## polar Pca2₁ phase of Hf₀.₅Zr₀.₅O₂ with 3.12 cat.% Be and compensating vacancies on 1.56% of O sites, (001) film, biaxial strain ε = 0%, one quasi-random cation arrangement in a Zr₁₆Hf₁₅BeO₆₃ cell
r2SCAN+rVV10 results
cell volume normalized per cation site: 33.56 Å^3
⟨δ_polar⟩ of the anions from fluorite sites: 0.235 Å
average in-plane stress (positive = tensile, negative = compressive): 0.0 GPa

## rock salt Al0.75Sc0.25N with In on 8.33% of the cation sites, stress-free, one quasi-random Al32Sc12In4N48 cell
r2SCAN+rVV10 results
cell volume normalized per cation site: 18.89 Å^3

## wurtzite Al0.67Sc0.33N with Ti on 6.25% of the cation sites and compensating vacancies on 2.08% of the cation sites, stress-free, one quasi-random Al28Sc16Ti3N48 cell, lowest unconstrained path found for polarization reversal in 48 formula units
r2SCAN+rVV10 results
transition-state cell volume normalised by the number of cation sites: 22.05 Å^3
c/a (TS): 1.247
computed E_gap (at the transition state): 1.56 eV

## wurtzite GaN with Y on 33.3% of the cation sites, stress-free, one quasi-random Ga32Y16N48 cell
r2SCAN+rVV10 results
cell volume normalized per cation site: 26.48 Å^3
c-to-a ratio: 1.559
⟨u⟩: 0.3899

## polar Pca2₁ phase of Hf₀.₅Zr₀.₅O₂ with 6.25 cat.% Y and compensating vacancies on 1.56% of O sites, (001) layer under equibiaxial strain of -2%, one Hf₁₅Zr₁₅Y₂O₆₃ special quasi-random cell, domain-wall-free switching through Pbcm with oxygen displaced across the cation layers
r2SCAN+rVV10 results
transition-state cell volume normalised by the number of cation sites: 32.64 Å^3
computed E_gap (at the transition state): 3.80 eV

## Sc-doped antipolar orthorhombic Pbca Hf₀.₅Zr₀.₅O₂ with 6.25% Sc on the cation sites and 1.56% charge-compensating O vacancies on the O sites, on a (001) polar-phase template at -2% epitaxial strain, in its own energetically favored orientation, one Hf₁₅Zr₁₅Sc₂O₆₃ quasirandom configuration
r2SCAN+rVV10 results
cell volume normalized per cation site: 33.25 Å^3
average in-plane stress (positive = tensile, negative = compressive): -0.3 GPa

## wurtzite AlN with Ca on 4.17% of the cation sites and V on 2.08% of the cation sites, stress-free, one quasi-random Al45Ca2VN48 cell, lowest unconstrained path found for polarization reversal in 48 formula units
r2SCAN+rVV10 results
transition-state cell volume normalised by the number of cation sites: 21.74 Å^3
c/a (TS): 1.623
computed E_gap (at the transition state): 1.60 eV

## wz-AlN:Be,Si with 8.33% Be and 8.33% Si as percentages of all cation sites, fully relaxed, single Al₄₀Be₄Si₄N₄₈ SQS
r2SCAN+rVV10 results
cell volume normalized per cation site: 20.10 Å^3
c-to-a ratio: 1.603
⟨u⟩: 0.3818